| Formula | Symmetry | System | Functional | Remark | Result |
|---|---|---|---|---|---|
| Sn3Te | I-4 | - | PBEsol | - | cell volume per atom 28 Å^3/atom |
| lonsdaleite (C) | - | - | LDA | doubtful: it includes the strain energy of another functional's geometry | energy difference ΔE with respect to the C2/m phase -203.9 meV/atom |
| NiCaO | P4<sub>2</sub>/mmc | - | LDA | - | cell volume per atom 14 Å^3/atom |
| SnCuCo | I4mm | at 8 GPa | SevenNet-l3i5 (machine-learned potential) | - | cell volume per atom 14 Å^3/atom |
| Mn3Fe3Pt2Ni2 | P4mm | - | GAM | - | density of states N(E) averaged over approximately E<sub>F</sub> ± 0.2 eV 0.653 states/eV per atom; spin polarization around the Fermi energy -40.64 %; max. atomic spin moment m<sub>s</sub> 3.805 Bohr magnetons |
| Al<sub>2</sub>Ga<sub>6</sub>Se<sub>5</sub>S<sub>3</sub> | P3m1 | at 2 GPa | HSE06+D3 | - | calculated E<sub>g</sub> (direct) 2.401 eV |
| Zr₄In₂AlGa | Cmmm | biaxial ε∥ = -2%, (001) plane | PBEsol | - | cell volume per atom 19 Å^3/atom |
| TaNb2W4Cr | R-3m | - | r2SCAN | - | ρ 14.90 g cm⁻³; average nearest-neighbor distance ⟨d<sub>NN</sub>⟩ 2.666 Å; unit cell dimension a 4.500 Å; unit-cell edge length c 21.99 Å; mean bond length between the Cr site and its 8 nearest neighbours 2.720 Å |
| CuLa<sub>3</sub> | Pnma | - | PET-OMat-S (machine-learned potential) | - | bulk elastic modulus 29 GPa |
| SnPdSe<sub>4</sub> | P2<sub>1</sub>/c | - | r²SCAN+rVV10 | - | ρ 6.300 g cm⁻³; average nearest-neighbor distance ⟨d<sub>NN</sub>⟩ 2.521 Å; unit cell dimension a 6.335 Å; unit cell dimension b 6.324 Å; unit-cell edge length c 7.121 Å; angle between the a and c axes of the conventional cell 91.25 ° |
| Co3PtNi2 | I41/amd | -1.2% biaxial strain in the (001) plane | EAM (force field) | - | total energy per atom referenced to zero strain 1.698 meV/atom; average in-plane stress (σ<sub>xx</sub> + σ<sub>yy</sub>)/2 (tensile > 0) -2.081 GPa |
| NiBa<sub>4</sub> | Fdd2 | -1% isotropic strain within the (001) plane | PET-OMat-S (machine-learned potential) | - | total energy per atom referenced to zero strain 0.662 meV/atom; average in-plane stress (σ<sub>xx</sub> + σ<sub>yy</sub>)/2 (tensile > 0) -0.139 GPa |
| ReF<sub>6</sub> | R-3 | at 1 GPa | rVV10 | - | density of states N(E) averaged over approximately E<sub>F</sub> ± 0.2 eV 1.005 states/eV per atom; spin polarization around the Fermi energy 99.94 %; max. atomic spin moment m<sub>s</sub> 0.543 Bohr magnetons |
| TeAs<sub>2</sub> | P-3m1 | under uniaxial strain of +1.5% in the [1-100] direction, other dimensions fixed | HSE06+D3(BJ) | - | calculated band gap 0.0 eV |
| SnCuO<sub>2</sub> | C2/m | -4.5% biaxial strain in (010), no Poisson relaxation | rVV10 | - | max. atomic spin moment m<sub>s</sub> 0.510 Bohr magnetons; total energy per atom referenced to zero strain 24.13 meV/atom; average in-plane stress (σ<sub>xx</sub> + σ<sub>yy</sub>)/2 (tensile > 0) -5.353 GPa |
| Nb<sub>3</sub>Ta<sub>3</sub>HfC<sub>7</sub> | R3m | at 2.5 GPa | r2SCAN | - | volume strain ε<sub>V</sub> -0.781 % |
| Al<sub>6</sub>WNb | Cmmm | - | HSE06 | - | calculated band gap 0.0 eV |
| TiPbAs<sub>2</sub>O<sub>8</sub> | C2/m | +3% isotropic strain within the (010) plane | vdW-DF2 | doubtful | harmonic average of the effective mass of holes over crystal directions 2.334 m_e |
| Pb<sub>9</sub>SnSi<sub>2</sub> | P-4m2 | - | r2SCAN | - | cell volume per atom 37 Å^3/atom |
| SrAg2SnSe4 | I-42m | - | LDA | - | cell volume per atom 25 Å^3/atom |
| HfSSe | C2/m | at 1.5 GPa | vdW-DF2 | - | calculated E<sub>g</sub> (direct) 0.732 eV |
| GaAlN<sub>2</sub> | P3m1 | uniaxial strain ε = +1.2% along [11-20] | vdW-DF2 | - | calculated E<sub>g</sub> (direct) 2.488 eV |
| Li3ScAs2 | P-3m1 | - | PBEsol | - | E<sub>f</sub> -0.9 eV atom⁻¹ |
| Ag<sub>4</sub>C<sub>4</sub>N<sub>4</sub>Te<sub>3</sub>S | Pm | +1.5% isotropic strain within the (001) plane | PBEsol | - | median energy of optical excitations 5.067 eV; total energy per atom referenced to zero strain 0.835 meV/atom; average in-plane stress (σ<sub>xx</sub> + σ<sub>yy</sub>)/2 (tensile > 0) 0.490 GPa |
| alpha-CdCs<sub>2</sub>I<sub>4</sub> | P2<sub>1</sub>/m | - | r2SCAN | - | elastic Debye temperature θ<sub>D</sub> 78.88 K |
| CuAl2-type FeGe<sub>2</sub> | - | uniaxial strain ε = +3% along [100] | PBEsol+DMFT | - | maximum dynamically screened moment of a d shell in the paramagnetic state 1.018 Bohr magnetons; largest equal-time local magnetic moment of any d shell 1.943 Bohr magnetons; quasiparticle mass enhancement 2.841 |
| Zn<sub>3</sub>W<sub>3</sub>O<sub>8</sub> | R-3m | - | r2SCAN | - | density of states N(E) averaged over approximately E<sub>F</sub> ± 0.4 eV 0.281 states/eV per atom |
| HfBaSb<sub>2</sub>O<sub>8</sub> | C2/m | - | LDA | doubtful | harmonic average of the effective mass of holes over crystal directions 3.416 m_e |
| Ti2Pt2SiGe | P21/m | at 8 GPa | r2SCAN | doubtful: the average over energy may be far from the value at the Fermi level itself, and can even change the other way | density of states N(E) averaged over approximately E<sub>F</sub> ± 0.4 eV 0.358 states/eV per atom |
| Sn<sub>4</sub>CdSe<sub>5</sub> | I4/m | at 1.5 GPa | LAK | - | cell volume per atom 28 Å^3/atom |
| Pd6Au5Cd | P2/m | - | TM | doubtful: the average over energy may be far from the value at the Fermi level itself, and can even change the other way | density of states N(E) averaged over approximately E<sub>F</sub> ± 0.4 eV 0.688 states/eV per atom |
| C<sub>2</sub>Cl<sub>2</sub>FNS | P2<sub>1</sub>2<sub>1</sub>2<sub>1</sub> | +3.6% biaxial strain in (001), no Poisson relaxation | r²SCAN+rVV10 | - | total energy per atom referenced to zero strain 2.869 meV/atom; average in-plane stress (σ<sub>xx</sub> + σ<sub>yy</sub>)/2 (tensile > 0) 0.574 GPa |